## Nb4CN (space group Cmmm)
PBEsol results
lowest optical phonon at the zone centre (negative if imaginary): -71.94 cm⁻¹

## V6SnSb (space group Pm-3)
HSE06 results
lowest optical phonon at the zone centre (negative if imaginary): 100.7 cm⁻¹